DFT results

According to DFT (PBEsol), Cs2OsCl5Br (100) in No. 107 (slab thickness = 3.6 Å) has an E_surf of 0.13 J m⁻².